DFT results

Formula & Symmetry & Case & Method & Remark & Result & expt. \\
\hline
orthorhombic UPt(0 0 1) slab & Cmcm, #63 & 4.0 Å thick film & DFT-PBEsol & - & calculated E$_g$ 0.00 eV & bulk UPt (phase not stated): band gap = 0 eV (a metal, no gap) \\
NbRh & - & thin (101)-oriented layer, slab thickness of about 11 Å & DFT-r2SCAN & - & D(E) averaged from about 0.2 eV below to about 0.2 eV above E$_F$ 0.671 states/eV per atom & - \\
Nb4BSi & P4/mcc & - & DFT-PBEsol & - & D(E) averaged from about 0.4 eV below to about 0.4 eV above E$_F$ 0.497 states/eV per atom; G$_{VRH}$ 132.9 GPa; Hill-averaged Young's modulus 331.3 GPa; elastic stiffness coefficient c$_{11}$ 378.8 GPa; elastic stiffness coefficient c$_{12}$ 124.1 GPa; elastic stiffness coefficient c$_{13}$ 151.8 GPa & - \\
orthorhombic BaScAuTe$_3$(1 1 0) slab & Cmcm, #63 & 12.5 Å thick film & DFT-HSE06 & doubtful: the cells may differ in a second way, such as a distortion that only some of them made, so their differences needn't come from the stated change & IP 5.17 eV & - \\
hexagonal Sc$_3$AgAl$_3$Ge$_2$(10-10) slab & P-62m, #189 & 5.8 Å thick film & DFT-PBEsol & - & D(E) averaged from about 0.2 eV below to about 0.2 eV above E$_F$ 0.320 states/eV per atom & - \\
orthorhombic V$_2$MoB$_4$(1 0 0) slab & Immm, #71 & 6.0 Å thick film & DFT-PBEsol & - & D(E) averaged from about 0.2 eV below to about 0.2 eV above E$_F$ 0.555 states/eV per atom & - \\
CuAl2-type Ta$_2$Ni & - & substitutional vanadium on the nickel site, 1 out of 8 & r2SCAN+rVV10 & - & ΔE$_{sub}$ 1.54 eV & - \\
B2 IrAl & Pm-3m, #221 & substitutional palladium on the aluminum site, 1 out of 16 & DFT-PBEsol & - & ΔE$_{sub}$ 2.22 eV & - \\